{"formula": "C1 Ge7 Si8", "sg": "C2", "case": "+1.5% biaxial strain in the (001) plane", "xc": "r²SCAN", "electron band mass [m0]": 0.29}
{"formula": "Mg1 O3 Si1", "sg": "C2/m", "observed": "Mg1 O3 Si1 (enstatite, Pbca): band gap 8.8 eV (300 K, normal-incidence specular reflectance)", "xc": "PBE0@PBE", "theoretical energy band gap [eV]": 7.45}
{"formula": "In2GaSb2P", "sg": "Cm", "xc": "GGA-PBE", "ρ [g/cm^3]": 5.178, "nearest-neighbor distance averaged over all atoms [angstrom]": 2.567, "lattice parameter a [angstrom]": 14.63, "lattice parameter b [angstrom]": 4.429, "unit-cell edge length c [angstrom]": 6.271, "conventional unit cell angle β [degrees]": 115.0}
{"formula": "C8 Pb1 Si7", "sg": "P3m1", "xc": "PET-OMat-S (machine-learned potential)", "lowest optical phonon frequency at Γ (imaginary shown as negative) [cm^-1]": 57.20}
{"formula": "Al2 Ta1", "sg": "P6222", "xc": "r²SCAN", "cell volume per atom [Å³/atom]": 16.6}
{"formula": "SiGe", "sg": "Cm", "case": "+1.6% biaxial strain in the (010) plane", "observed": "Si0.5Ge0.5 (alloy, amorphous): optical gap 1.43 eV (film, hydrogenated a-Si,Ge:H, about 50 at.% Ge, magnetron sputtered, Tauc plot)", "xc": "HSE", "theoretical energy band gap [eV]": 1.01}
{"formula": "Ga2 In1 Sb3", "sg": "P3m1", "xc": "GGA-PBEsol", "remark": "doubtful", "C44 [GPa]": 23.03, "ν (Hill average)": 0.293, "empirical-model Hv [GPa]": 3.473, "polycrystalline longitudinal sound velocity [km/s]": 3.743, "isotropic aggregate V_S [km/s]": 2.025, "Debye temperature from elastic constants [K]": 215.2}
{"formula": "Bi2 Sb1 Te3", "sg": "P3m1", "case": "+2% biaxial strain in the (0001) plane", "xc": "PBE+D3(BJ)", "cell volume per atom [Å³/atom]": 33.3}